Relaxed structures from a DFT study of OH adsorbed on a free monolayer of MoSe2

They can include metastable forms and reference structures, such as a clean host or a free molecule. Learned potentials proposed many of the starting structures, and made any amorphous part.

A slab (HMo16OSe32, net moment 1 μB), relaxed in r2SCAN+rVV10 with the first atom held:
50
Lattice="13.2216 0 0 -6.6108 11.4502 0 0 0 20" pbc="T T F"
Se 1.653 0.954 5
Se 4.952 0.954 4.986
Se 8.259 0.952 4.978
Se 11.56 0.953 4.976
Se -0.003 3.825 4.975
Se 3.303 3.813 4.993
Se 6.602 3.819 4.984
Se 9.91 3.819 4.979
Se -1.654 6.684 4.978
Se 1.653 6.678 4.987
Se 4.955 6.679 4.99
Se 8.257 6.683 4.984
Se -3.307 9.544 4.982
Se -0.002 9.543 4.984
Se 3.306 9.541 4.987
Se 6.61 9.542 4.991
Mo -0.021 1.921 6.625
Mo 6.61 1.907 6.636
Mo 9.908 1.909 6.634
Mo -1.658 4.777 6.634
Mo 1.649 4.769 6.645
Mo 4.953 4.771 6.647
Mo 8.258 4.773 6.637
Mo -3.306 7.633 6.636
Mo -0.003 7.633 6.64
Mo 3.303 7.634 6.644
Mo 6.607 7.634 6.646
Mo -1.655 10.496 6.642
Mo 1.651 10.497 6.639
Mo 4.957 10.499 6.644
Mo 3.312 1.906 6.659
Mo -4.952 10.487 6.651
Se 1.673 0.942 8.29
Se 4.975 0.954 8.301
Se 8.26 0.956 8.295
Se 11.558 0.96 8.294
Se -0.011 3.823 8.294
Se 3.302 3.82 8.309
Se 6.61 3.815 8.297
Se 9.911 3.819 8.29
Se -1.656 6.68 8.295
Se 1.648 6.68 8.299
Se 4.955 6.679 8.303
Se 8.264 6.678 8.296
Se -3.299 9.53 8.301
Se -0.001 9.542 8.297
Se 3.302 9.544 8.299
Se 6.605 9.541 8.305
O 2.568 0.639 10.145
H 1.8 0.439 10.702

A slab (HMo16OSe32, net moment 1 μB), relaxed in r2SCAN+rVV10 with the first atom held:
50
Lattice="13.2216 0 0 -6.6108 11.4502 0 0 0 20" pbc="T T F"
Se 1.653 0.954 5
Se 4.955 0.955 5.006
Se 8.257 0.955 5
Se 11.565 0.951 5.001
Se 0.003 3.813 4.997
Se 3.302 3.821 5.01
Se 6.608 3.821 5.01
Se 9.908 3.813 4.998
Se -1.655 6.683 5.022
Se 1.645 6.682 5.015
Se 4.954 6.68 5.012
Se 8.261 6.682 5.014
Se -3.306 9.543 5.005
Se -0.006 9.54 5.007
Se 3.301 9.537 5.006
Se 6.608 9.537 5.006
Mo -1.655 4.75 6.648
Mo 0 1.904 6.656
Mo 3.301 1.909 6.662
Mo 6.609 1.91 6.662
Mo 9.91 1.904 6.657
Mo 1.647 4.773 6.667
Mo 4.955 4.772 6.667
Mo 8.264 4.772 6.667
Mo -3.313 7.647 6.674
Mo -0.001 7.644 6.681
Mo 3.3 7.632 6.669
Mo 6.607 7.633 6.669
Mo -4.961 10.499 6.659
Mo -1.656 10.497 6.664
Mo 1.649 10.5 6.658
Mo 4.955 10.494 6.659
Se 1.649 0.955 8.317
Se 4.955 0.957 8.319
Se 8.261 0.954 8.317
Se 11.566 0.952 8.312
Se -0.002 3.807 8.317
Se 3.301 3.816 8.321
Se 6.609 3.816 8.321
Se 9.913 3.808 8.316
Se -1.655 6.706 8.312
Se 1.651 6.678 8.331
Se 4.954 6.68 8.325
Se 8.257 6.678 8.327
Se 3.301 9.546 8.319
Se 6.608 9.546 8.319
Se -3.315 9.557 8.324
Se 0.006 9.56 8.323
O -1.455 7.631 10.167
H -2.015 7.073 10.727

A slab (HMo16OSe32, net moment 1 μB), relaxed in r2SCAN+rVV10 with the first atom held:
50
Lattice="13.2216 0 0 -6.6108 11.4502 0 0 0 20" pbc="T T F"
Se 1.653 0.954 5
Se 4.957 0.953 4.996
Se 8.258 0.953 4.993
Se 11.572 0.954 5.017
Se 0.002 3.817 5.008
Se 3.302 3.82 5.001
Se 6.608 3.82 4.996
Se 9.916 3.825 4.993
Se -1.649 6.679 5.005
Se 1.654 6.682 5.007
Se 4.954 6.685 5.001
Se 8.266 6.684 4.995
Se -3.304 9.543 5.002
Se 0.004 9.542 5.005
Se 3.31 9.546 5.01
Se 6.611 9.547 5.002
Mo 9.898 1.92 6.643
Mo 0.014 1.908 6.668
Mo 3.308 1.908 6.654
Mo 6.606 1.91 6.652
Mo -1.653 4.77 6.661
Mo 1.653 4.774 6.664
Mo 4.957 4.774 6.655
Mo 8.262 4.777 6.652
Mo -3.305 7.634 6.657
Mo 0.002 7.635 6.662
Mo 3.305 7.638 6.664
Mo 6.614 7.634 6.653
Mo -4.957 10.498 6.659
Mo -1.651 10.498 6.657
Mo 1.656 10.5 6.662
Mo 4.966 10.491 6.675
Se 11.591 0.942 8.305
Se 1.668 0.954 8.319
Se 4.959 0.956 8.312
Se 8.255 0.96 8.312
Se 0 3.822 8.322
Se 3.309 3.817 8.314
Se 6.609 3.82 8.307
Se 9.909 3.823 8.311
Se -1.654 6.681 8.316
Se 1.654 6.682 8.32
Se 4.962 6.68 8.314
Se 8.264 6.681 8.312
Se -3.303 9.543 8.314
Se 0 9.545 8.316
Se 3.304 9.543 8.326
Se 6.622 9.527 8.318
O 12.298 0.315 10.165
H 12.076 1.075 10.723

A slab (HMo16OSe32, net moment 1 μB), relaxed in r2SCAN+rVV10 with the first atom held:
50
Lattice="13.2216 0 0 -6.6108 11.4502 0 0 0 20" pbc="T T F"
Se 1.653 0.954 5
Se 0.015 3.819 4.791
Se 4.978 0.954 5.016
Se 8.28 0.952 5.022
Se 11.599 0.953 5.004
Se 3.319 3.832 4.997
Se 6.628 3.825 5.033
Se 9.938 3.832 5.004
Se -1.647 6.67 4.998
Se 1.678 6.672 5.013
Se 4.976 6.685 5.033
Se 8.271 6.681 5.028
Se -3.296 9.544 5.029
Se 0.017 9.542 5.023
Se 3.329 9.54 5.037
Se 6.625 9.54 5.033
Mo 3.307 1.92 6.65
Mo 0.016 2.028 6.593
Mo -1.534 4.718 6.594
Mo 1.569 4.706 6.592
Mo 6.627 1.912 6.68
Mo 9.95 1.92 6.657
Mo 4.958 4.776 6.681
Mo 8.295 4.778 6.682
Mo -3.29 7.621 6.674
Mo 0.004 7.613 6.662
Mo 3.325 7.623 6.687
Mo 6.627 7.635 6.694
Mo -4.954 10.51 6.681
Mo -1.639 10.497 6.68
Mo 1.672 10.494 6.685
Mo 4.987 10.511 6.686
O 0.019 3.818 7.618
Se 1.62 1.031 8.3
Se 4.955 0.967 8.324
Se 8.298 0.968 8.327
Se 11.638 1.033 8.304
Se 3.236 3.821 8.299
Se 6.627 3.82 8.336
Se 10.024 3.828 8.304
Se -1.615 6.605 8.302
Se 1.617 6.583 8.299
Se 8.291 6.676 8.346
Se -3.293 9.542 8.334
Se 0.012 9.524 8.33
Se 3.326 9.546 8.342
Se 6.63 9.556 8.348
Se 4.97 6.672 8.35
H 0.289 4.336 9.902
Se 0.752 5.419 10.785

A slab (HMo16OSe32, net moment 1 μB), relaxed in r2SCAN+rVV10 with the first atom held:
50
Lattice="13.2216 0 0 -6.6108 11.4502 0 0 0 20" pbc="T T F"
Se 1.653 0.954 5
Se 4.953 0.953 4.993
Se 8.261 0.951 4.99
Se 11.569 0.953 4.991
Se 0.001 3.814 4.983
Se 3.302 3.811 4.986
Se 6.609 3.808 4.984
Se 9.916 3.808 4.984
Se -1.65 6.676 4.979
Se 1.652 6.676 4.985
Se 4.954 6.676 4.978
Se 8.263 6.672 4.979
Se -3.3 9.534 4.976
Se -0.001 9.542 4.988
Se 3.305 9.542 4.987
Se 6.605 9.534 4.976
Mo 6.608 1.903 6.647
Mo 9.914 1.904 6.646
Mo -1.653 4.77 6.637
Mo 1.651 4.768 6.642
Mo 4.957 4.771 6.636
Mo 8.262 4.765 6.637
Mo -3.303 7.625 6.634
Mo -0.001 7.631 6.64
Mo 3.305 7.63 6.64
Mo 6.607 7.625 6.635
Mo -4.958 10.471 6.626
Mo -1.657 10.494 6.645
Mo 1.652 10.494 6.645
Mo 4.96 10.493 6.644
Mo -0.005 1.918 6.651
Mo 3.307 1.915 6.659
Se 4.959 0.949 8.309
Se 11.565 0.949 8.305
Se 1.652 0.977 8.29
Se 8.262 0.951 8.303
Se -0.007 3.827 8.302
Se 3.313 3.831 8.301
Se 6.609 3.817 8.297
Se 9.915 3.817 8.297
Se -1.654 6.676 8.295
Se 1.652 6.678 8.297
Se 4.958 6.675 8.295
Se 8.263 6.673 8.29
Se -3.305 9.528 8.295
Se -0.002 9.537 8.299
Se 3.306 9.537 8.299
Se 6.61 9.529 8.294
O 1.838 1.905 10.145
H 1.274 1.347 10.7

A slab (HMo16OSe32, net moment 1 μB), relaxed in r2SCAN+rVV10 with the first atom held:
50
Lattice="13.2216 0 0 -6.6108 11.4502 0 0 0 20" pbc="T T F"
Se 1.653 0.954 5
Se 4.953 0.954 5.015
Se 8.267 0.953 4.991
Se 11.568 0.952 4.993
Se 0.003 3.82 4.999
Se 3.303 3.813 5.008
Se 6.609 3.825 4.99
Se 9.917 3.819 4.994
Se -1.651 6.683 4.999
Se 1.651 6.679 5.005
Se 4.952 6.678 5.003
Se 8.26 6.684 4.994
Se -3.309 9.544 4.998
Se -0.005 9.542 5.006
Se 3.3 9.541 5.002
Se 6.608 9.542 5
Mo 6.626 1.921 6.641
Mo 9.919 1.909 6.65
Mo 8.264 4.777 6.649
Mo -0.005 1.907 6.651
Mo 3.293 1.907 6.673
Mo -1.653 4.773 6.652
Mo 1.653 4.771 6.662
Mo 4.956 4.769 6.66
Mo -3.311 7.633 6.652
Mo -0.001 7.634 6.662
Mo 3.302 7.634 6.66
Mo 6.608 7.633 6.655
Mo -4.961 10.496 6.657
Mo -1.664 10.487 6.666
Mo 1.649 10.499 6.659
Mo 4.955 10.497 6.655
Se 4.933 0.943 8.304
Se 1.631 0.954 8.316
Se 8.269 0.96 8.309
Se 11.567 0.955 8.31
Se -0.005 3.815 8.312
Se 3.304 3.82 8.324
Se 6.617 3.823 8.31
Se 9.916 3.819 8.305
Se -1.658 6.678 8.312
Se 1.651 6.679 8.318
Se 4.957 6.68 8.314
Se 8.261 6.68 8.31
Se -3.317 9.531 8.317
Se 0.001 9.541 8.32
Se 3.304 9.544 8.314
Se 6.607 9.542 8.312
O 4.038 0.661 10.163
H 4.804 0.457 10.719
